PBEsol run on trigonal BaInP [P3m1, no. 156] finished: directionally averaged hole effective mass (harmonic mean) = 0.336 m_e, shear modulus (VRH average) = 21.94 GPa, VRH-averaged elastic modulus E = 55.15 GPa, elastic stiffness coefficient c11 = 72.31 GPa, elastic stiffness coefficient c12 = 18.58 GPa, elastic stiffness coefficient c13 = 27.59 GPa
r²SCAN+D3(BJ) run on trigonal VPtS2Se2 [P3m1, no. 156] finished: ΔEf = -0.68 eV/atom
r²SCAN+D3(BJ) run on monoclinic Bi3SbS3Te3 [Pm, no. 6], under uniaxial strain of -2.4% in the [010] direction finished: strain energy per atom = 3.879 meV/atom, axial stress under uniaxial loading (tensile positive) = -1.730 GPa
PET-MAD-S 1.6 (machine-learned potential) run on orthorhombic WIn2BiO8 [Cmmm, no. 65] (remark: without LO-TO splitting) finished: top zone-centre optical mode = 830 1/cm
PBEsol run on tetragonal SrZn3Si [I4mm, no. 107] (remark: without LO-TO splitting) finished: top zone-centre optical mode = 296 1/cm
LDA run on orthorhombic Cd3Zn2Se2Te3 [Imm2, no. 44], biaxial ε∥ = -1%, (010) plane finished: strain energy per atom = 1.526 meV/atom, mean biaxial stress (tension positive) = -0.864 GPa
r²SCAN0 run on orthorhombic Hg4SSeTe2 [Amm2, no. 38] finished: volume per atom = 30.8 Å³ per atom
PBEsol run on tetragonal Ti4MoCo5 [P4/mmm, no. 123] finished: ΔEf = -0.29 eV/atom